low-density amorphous InGaZnO$_{4}$ (5.24 g/cm³), In atom (bonded to 6 O; to 5 O without the defect; 2.72 Å from the defect) at interstitial H (charge +1; as a hydroxyl; nearest metals Zn at 2.4 Å, Zn at 2.5 Å, In at 2.7 Å, Ga at 3.5 Å and In at 3.6 Å); LAK on r2SCAN geometries (remark: such values missed their lab check, which had only other elements; a learned potential made the glass); quadrupole coupling C_Q of ¹¹⁵In -237 MHz